Simulation summary

At the r²SCAN+rVV10 level, RbPbAlTe3 (Cmcm) shows a n(Rb 4p) per atom summed over filled states of 6.0, a centroid of the occupied Rb 4p PDOS (E_VBM = 0) of -11.51 eV, a n(Pb 6s) per atom summed over filled states of 2.0, a centroid of the occupied Pb 6s PDOS (E_VBM = 0) of -7.31 eV, a n(Pb 6p) per atom summed over filled states of 1.8 and a n(Al 3p) per atom summed over filled states of 1.8.
According to DFT-r2SCAN, Y6PtP2S3 (C2/m) (remark: metallic, and in good metals electrons carry most of the heat) has a Pugh's ratio B/G of 1.71, a longitudinal speed of sound of 5.33 km/s, a transverse sound velocity of 3.06 km/s, an average speed of sound of 3.40 km/s, a Debye temperature θ_D of 359 K and a κ_L,min of 0.80 W/(m·K).
At the r²SCAN+rVV10 level, Y₄BeI₅ (C2/m, no. 12) shows a N(E_F) with SOC of 0.31 per eV per atom.
At the DFT-r2SCAN level, Ni₂ZnGe (P4/mmm, no. 123) shows a heat of formation of -0.20 eV atom⁻¹.